Computed values

According to HSE06, Na12Mg2W3O17 (P-1) has a calculated band gap of 4.31 eV.
According to r2SCAN+rVV10, ScSn2Bi3 (R-3m) has a calculated band gap of 0.00 eV.
At the r2SCAN level, Sr2MoOS3 (P-1) shows a calculated band gap of 0.22 eV.
According to r2SCAN+rVV10, K16LiMgV8Mn6H48 (Fm-3m) has a calculated band gap of 0.00 eV.
According to r2SCAN, NaRuO3 (Imma) has a calculated band gap of 0.00 eV.
At the HSE06 level, RaSnF6 (F-43m) shows a calculated band gap of 7.97 eV.
At the r2SCAN level, Th2HfO6 (P-3m1) shows a calculated band gap of 4.20 eV.
According to HSE06, Mn5P2Te2 (P-3m1) has a calculated band gap of 0.65 eV.
According to HSE06, RuV2O5 (C2/c) has a calculated band gap of 1.36 eV.
According to HSE06, NaTl3Lu2Mn2Sc2S10 (P3m1) has a calculated band gap of 1.82 eV.
According to HSEsol, CsLi3TiS4 (P-1) has a calculated band gap of 3.42 eV.
According to HSE06, Y2SiI2 (P-3m1) has a calculated band gap of 0.50 eV.
At the HSE06 level, Na(H2S)(SeH) (C2/m) shows a calculated band gap of 4.07 eV.
According to HSE06, HgTeS3 (R3c) has a calculated band gap of 2.30 eV.
At the r2SCAN level, BaZrWN4 (I-4) shows a calculated band gap of 2.84 eV.
According to r2SCAN, Cu5AlO4 (P-3m1) has a calculated band gap of 0.24 eV.
According to r2SCAN+rVV10, InS (R-3m) has a calculated band gap of 0.27 eV. Experiment gives InS (β, orthorhombic, Pnnm) a band gap of 2.07 eV (indirect).
At the HSE06 level, alpha-LiAlO2 (R-3m) shows a calculated band gap of 8.42 eV.
According to r2SCAN, η-W3Mn3C has a calculated band gap of 0.00 eV.
According to r2SCAN, Ni2B (I4/mcm) has a calculated band gap of 0.00 eV. Measurements on Ni2B (I4/mcm) find a band gap of 0 eV (metallic, no gap).
According to r2SCAN+rVV10, ZnAl2GeSe6 (P2) has a calculated band gap of 0.82 eV.
At the r2SCAN level, Au2TaF3 (P2_1/m) (spin-paired calculation) shows a calculated band gap of 0.00 eV.
At the r2SCAN+U+rVV10 level, FeTa3O6F6 (R3m) shows a calculated band gap of 3.60 eV.
According to r2SCAN, RuTaO5 (Pbam) has a calculated band gap of 0.25 eV.
According to r2SCAN, Tm3ScS6 (F222) (remark: 4f levels left out) has a calculated band gap of 1.91 eV.
According to r2SCAN+U, V25O32 (P1) has a calculated band gap of 0.25 eV.
According to r2SCAN+rVV10, Y2ZrGeTe6 (C2/m) has a calculated band gap of 0.46 eV.
At the r2SCANh level, Mg3Fe13V8O32 (C2/m) shows a calculated band gap of 0.91 eV.
At the r2SCAN level, AgAsSe2 (R-3m) shows a calculated band gap of 0.11 eV. As measured, AgAsSe2 (rocksalt (B1), Fm-3m) has a band gap of 0.9 eV.
At the HSE06 level, K4CdAsP (P2_1/m) shows a calculated band gap of 1.35 eV.
At the HSE06 level, apatite-type Ba10(PO4)6S shows a calculated band gap of 4.25 eV.
According to r2SCAN, NaLiCdGe (Pnma) has a calculated band gap of 0.00 eV.